Simulation summary

- shorted MIM structure with ruthenium-terminated RuAl(001) plates and a (001)-oriented P4mm PbTiO3 insulator, 17 cation layers, PbO-terminated, CsCl-type RuAl strained to match the film, abrupt interfaces, single domain: r²SCAN+rVV10 (remark: this method missed its lab check; the electrode is strained by up to 8.0%; includes any change in the interface's bonding) Φ_n(P away from electrode) − Φ_n(P toward electrode) -0.19 eV, Δφ_Bn on switching P from pointing toward the electrode to pointing away from it, scaled to the thick-film limit -0.18 eV, screening length λ_eff -0.009 Å
- shorted MIM structure with cobalt-terminated CoAl(001) plates and a (001)-oriented P4mm KNbO3 insulator, 17 cation layers, KO-terminated, CsCl-type CoAl strained to match the film, abrupt interfaces, single domain: RPBE on r²SCAN+rVV10 geometries (remark: the same calculation in r2SCAN+rVV10 missed its lab check; sensitive to spin; carriers spilled into the film in r2SCAN+rVV10, so barriers and fields reflect a pinned band edge, not the interface; includes any change in the interface's bonding) Φ_n(P away from electrode) − Φ_n(P toward electrode) 0.68 eV
- shorted MIM structure with cobalt-terminated CoAl(001) plates and a (001)-oriented P4mm BaTiO3 insulator, 16 cation planes thick, ending in TiO2 below and BaO above, CsCl-type CoAl strained to fit the film, abrupt single-domain model, at the top electrode: RPBE on r²SCAN+rVV10 geometries (remark: the same calculation in r2SCAN+rVV10 missed its lab check; carriers spilled into the film in r2SCAN+rVV10, so barriers and fields reflect a pinned band edge, not the interface; sensitive to spin; includes any change in the interface's bonding) Φ_n(P away from electrode) − Φ_n(P toward electrode) 0.62 eV
- short-circuited Ru(0001)/Hf0.5Zr0.5O2(111)/Ru(0001) capacitor with a polar Pca2_1 film, 6 cation planes thick, ordered alloy, hcp Ru strained to fit the film, abrupt single-domain model, polarization counted from cubic fluorite, with 1/2 O added and 1/2 H added for each outermost cation at its top interface, at the top electrode: r²SCAN+rVV10 (remark: this method missed its lab check; includes any change in the interface's bonding) Φ_n(P away from electrode) − Φ_n(P toward electrode) -0.29 eV, Δφ_Bn on switching P from pointing toward the electrode to pointing away from it, scaled to the thick-film limit -0.26 eV, screening length λ_eff -0.036 Å
- short-circuited Al(001)/wurtzite AlN(0001)/Al(001) capacitor, single-domain film of 8 cation layers, abrupt interfaces, fcc-Al coherently strained to the film: r²SCAN+rVV10 (remark: this method missed its lab check; an electrode reconstructed; includes any change in the interface's bonding) Φ_n(P away from electrode) − Φ_n(P toward electrode) -0.04 eV, Δφ_Bn on switching P from pointing toward the electrode to pointing away from it, scaled to the thick-film limit -0.04 eV, screening length λ_eff -0.001 Å
- LaNiO3/t-BaTiO3 (P4mm)/LaNiO3 (001) junction with LaO-terminated electrodes at zero bias (short circuit), film: 17 cation layers, termination: TiO2, electrodes: LaNiO3 (cubic perovskite) strained to the film, model: abrupt single-domain: LDA on r²SCAN+rVV10 geometries (remark: the same calculation in r2SCAN+rVV10 missed its lab check; carriers spilled into the film in r2SCAN+rVV10, so barriers and fields reflect a pinned band edge, not the interface; includes any change in the interface's bonding) Φ_n(P away from electrode) − Φ_n(P toward electrode) 0.85 eV
- a shorted capacitor of wurtzite Al0.75Sc0.25N (0001) between Ta-ended TaN(111) electrodes, 8 cation planes thick, ordered alloy with zigzag chains of the rarer cation, rock-salt TaN strained to fit the film, abrupt single-domain model: RPBE on r²SCAN+rVV10 geometries (remark: the same calculation in r2SCAN+rVV10 missed its lab check; an electrode reconstructed; includes any change in the interface's bonding) Φ_n(P away from electrode) − Φ_n(P toward electrode) -0.22 eV
- a shorted capacitor of tetragonal (P4mm) PbTiO3 (001) between Pd(001) electrodes, 16 cation planes thick, ending in TiO2 below and PbO above, fcc Pd strained to fit the film, abrupt single-domain model, at the top electrode: RPBE on r²SCAN+rVV10 geometries (remark: the same calculation in r2SCAN+rVV10 missed its lab check; carriers spilled into the film in r2SCAN+rVV10, so barriers and fields reflect a pinned band edge, not the interface; includes any change in the interface's bonding) Φ_n(P away from electrode) − Φ_n(P toward electrode) 0.73 eV